At the HSE06-D3(BJ)//r2SCAN+rVV10 level, the reaction Hf* + 4 F* + 2 PMe3(g) → Hf vacancy + HfF4(PMe3)2(g) at a top Hf atom (originally bonded to 6 F; already out on the surface, 6.3 Å from its lattice site) on m-HfO₂(-111) fluorinated to 18.3 F per nm² (in a rebuilt form of the surface, 1.31 nm² cell) (remark: not checked against measurements; the surface has many rebuilt forms, and lower ones may exist; the surface is metastable, as it has a lower form) shows an overall reaction energy per atom removed of 0.73 eV.
According to r2SCAN+rVV10, the etch reaction PdCl2(s) + NMe3(g) → PdCl2(NMe3)(g) of PdCl₂ (bulk) (Pnnm) has an overall reaction energy per atom removed of 1.08 eV.
At the HSE06-D3(BJ)//r2SCAN+rVV10 level, the reaction Hf* + 4 F* + H2(g) → Hf vacancy + HfHF3(g) + HF(g) at a top Hf atom (originally bonded to 6 F) on amorphous HfOF2 (1.39 nm² cell) (remark: r2SCAN+rVV10 missed its lab check on which materials etch; one site of one small amorphous model) shows an overall reaction energy per atom removed of 4.50 eV.
At the HSE06-D3(BJ)//r2SCAN+rVV10 level, the reaction Al* + 3 F* + 3 HCl(g) → Al vacancy + AlCl3(g) + 3 HF(g) at a top Al atom (originally bonded to 6 F) on α-AlF₃(01-12), six-coordinated site (1.92 nm² cell) (remark: r2SCAN+rVV10 missed its lab check on which materials etch) shows an overall reaction energy per atom removed of 5.77 eV.
According to r2SCAN+rVV10, the reaction La* + 3 Hacnac(g) → La vacancy holding 3 H + La(acnac)3(g) (acnac = 4-iminopent-2-en-2-olate) at a top La atom (originally bonded to 6 O) on unfunctionalized hexagonal La₂O₃(0001) (1.20 nm² cell) (remark: this method missed its lab check on which materials etch) has an overall reaction energy per atom removed of -0.65 eV.
At the ωB97M-V//r2SCAN+rVV10 level, the etch reaction SnF4(s) + 4 HNMe2(g) → Sn(NMe2)4(g) + 4 HF(g) of bulk SnF4 (I4/mmm) (remark: only r2SCAN+rVV10 has a lab check's verdict) shows an overall reaction energy per atom removed of 4.09 eV.
At the r2SCAN+rVV10 level, the reaction Cu* + 2 Cl* + 2 CNCH3(g) → Cu vacancy + CuCl2(CNCH3)2(g) at a top Cu atom (originally bonded to 4 Cl) on CuCl2(001) (1.67 nm² cell) (remark: not checked against measurements; a lower magnetic state may exist) shows an overall reaction energy per atom removed of 1.35 eV.
According to ωB97M-V//r2SCAN+rVV10, the reaction Mg* + 2 Cl* + Htfac(g) → Mg vacancy + MgCl(tfac)(g) + HCl(g) (tfac = trifluoroacetylacetonate) at a top Mg atom (originally bonded to 5 Cl) on MgCl₂(10-14) (1.56 nm² cell) (remark: r2SCAN+rVV10 missed its lab check on which materials etch) has an overall reaction energy per atom removed of 2.70 eV.
According to ωB97M-V//r2SCAN+rVV10, the etch reaction CdF2(s) + 2 HCOOH(g) → Cd(HCOO)2(g) + 2 HF(g) of CdF₂ (bulk) (Fm-3m) (remark: only r2SCAN+rVV10 has a lab check's verdict) has an overall reaction energy per atom removed of 2.37 eV.
At the HSE06-D3(BJ)//r2SCAN+rVV10 level, the etch reaction ZrF4(s) + 3 Hdmae(g) → ZrF(dmae)3(g) + 3 HF(g) (dmae = 2-dimethylaminoethoxide) of ZrF₄ (bulk) (C2/c) (remark: only r2SCAN+rVV10 has a lab check's verdict) shows an overall reaction energy per atom removed of 2.47 eV.
At the rev-vdW-DF2//r2SCAN+rVV10 level, the reaction Hf* + 4 F* + 3 HNMe2(g) → Hf vacancy + HfF(NMe2)3(g) + 3 HF(g) at a top Hf atom (originally bonded to 6 F) on amorphous HfF₄ model (1.39 nm² cell) (remark: r2SCAN+rVV10 missed its lab check on which materials etch; one site of one small amorphous model) shows an overall reaction energy per atom removed of 5.53 eV.
At the rev-vdW-DF2//r2SCAN+rVV10 level, the reaction Ga* + 3 F* + 3 Hacnac(g) → Ga vacancy + Ga(acnac)3(g) + 3 HF(g) (acnac = 4-iminopent-2-en-2-olate) at a top Ga atom (originally bonded to 3 F and 2 O) on fluorinated β-Ga₂O₃ (010) surface with an F coverage of 11.6 nm⁻² (1.37 nm² cell) (remark: r2SCAN+rVV10 missed its lab check on which materials etch; the surface is metastable, as it has a lower form) shows an overall reaction energy per atom removed of 3.47 eV.